amorphous Ga-Zn-O with Ga:Zn = 5:1, Zn atom (bonded to 5 O; to 4 O without the defect; 3.92 Å from the defect) at interstitial H (charge -1; as H on metal; nearest metals Ga at 1.5 Å, Ga at 2.4 Å, Ga at 2.6 Å, Ga at 3.0 Å and Ga at 3.1 Å); HSE06 on r2SCAN geometries (remark: such values missed their lab check; a learned potential made the glass; usually not the lowest form at this charge; the sign means little, as η is near 1); quadrupole coupling C_Q of ⁶⁷Zn -33.0 MHz
gas-phase reaction Ir(iPr-amd)3 → Ir(iPr-amd)2 + iPr-amd, iPr-amd: N,N'-diisopropylacetamidinato; a collision-limit estimate on ωB97M-V//PBE0-D3(BJ) (remark: not checked against measurements); log10 of an upper bound on the high-pressure rate constant in s⁻¹ (200 °C) -10.9; log10 of an upper bound on the high-pressure rate constant in s⁻¹ (300 °C) -4.8; log10 of an upper bound on the high-pressure rate constant in s⁻¹ (400 °C) -0.5
In-Ga-Zn oxide (amorphous, 5:1:6 metal atomic ratio), O atom (bonded to 3 In and 1 Zn at 1.98 to 2.28 Å), melt-quench model no. 7, without defects; LAK on r2SCAN geometries (remark: such values missed their lab check; a learned potential made the glass); quadrupole coupling C_Q of ¹⁷O -1.37 MHz
precursor complex in the gas-phase ligand metathesis of RhCl(CO)2 with GeH4 giving RhH(CO)2 and GeH3Cl, singlet state; ωB97X-D3(BJ); entropy at 298 K and 1 bar relative to the separated reactants -135.3 J/(mol K); Rh-Ge distance (additional bond between the two reactants) 2.61 Å; Rh-Ge Mayer bond order (additional bond between the two reactants) 0.42; total Hirshfeld charge on the first reactant's atoms -0.10 e
diffusion of Ti along the fcc Ir Σ5 (210)[001] symmetric tilt GB; RPBE (remark: the same calculation in r2SCAN missed its lab check); migration barrier of the pair of substitutional Ti and a vacancy on Ir sites (along [001]) 1.58 eV; migration barrier of the pair of substitutional Ti and a vacancy on Ir sites (along [1-20]) 1.74 eV; migration barrier of the Ti interstitial or interstitialcy (along [001]) 1.44 eV; migration barrier of the Ti interstitial or interstitialcy (along [1-20]) 1.74 eV
amorphous Ga-Zn-O with Ga:Zn = 1:1, Zn atom (bonded to 4 O; 3.90 Å from the defect) at an O vacancy (charge +2; the missing O was bonded to 2 Ga and 1 Zn; nearest metals Zn at 2.5 Å, Ga at 2.9 Å, Ga at 2.9 Å, Zn at 2.9 Å and Ga at 3.1 Å); r²SCAN (remark: such values missed their lab check; a learned potential made the glass; includes a lasting rearrangement of the glass); quadrupole coupling C_Q of ⁶⁷Zn 35.6 MHz; field-gradient asymmetry η 0.22
amorphous HfO2 with 6.7 F per nm², with adsorbed Si2H6, molecular adsorption, coverage 0.84 nm⁻²; r2SCAN+rVV10 (remark: one small patch, and a learned potential made the glass; the surface is metastable, as it has a lower form; some Bader basins are ill defined); net Bader charge on the adsorbate 0.09 e
HCOOH* → COOH* + H* on Ru(0001) with 1.3 2,3-dimethylbutadiene molecules per nm² preadsorbed, 1.59 nm² cell, dmbd: 2,3-dimethylbutadiene; r2SCAN+rVV10//rev-vdW-DF2 (remark: the same calculation in rev-vdW-DF2 missed its lab check on clean surfaces' barriers); activation barrier from the adsorbed reactant 0.12 eV; reverse activation barrier from the separately adsorbed products 1.22 eV